## acetic acid adsorbed on 4H-SiC(000-1), with one H on each top C atom, coverage 1.02 per nm², intact
r²SCAN+rVV10 results
shortest nonbonded O···H distance between adsorbate O and surface H: 2.55 Å
largest-magnitude change in C-H bond length on adsorption (signed): 0.003 Å
largest-magnitude change in C-O bond length on adsorption (signed): 0.002 Å
largest-magnitude change in O-H bond length on adsorption (signed): 0.001 Å